r²SCAN predicts that Ca2La2Co (P4/mmm) has a total magnetic moment per atom of 0.00 μB per atom.

r²SCAN gives Sc₂CuGe₂ (C2/m) an occupation n_3d per Sc atom of 1.9, an occupied Sc 3d band centre relative to EF of -1.96 eV, an occupation n_3d per Cu atom of 9.7, an occupied Cu 3d band centre relative to EF of -3.84 eV, an occupation n_4s per Ge atom of 1.4 and an occupied Ge 4s band centre relative to EF of -9.22 eV.